First-principles data

[DFT (r2SCAN)] VZn2N3 [Cmc2_1]: electronic part of the relative permittivity at the r²SCAN level = 8.09
[DFT (r2SCAN)] VSbO4 [I4_1/amd]: electronic part of the relative permittivity at the r²SCAN level = 6.97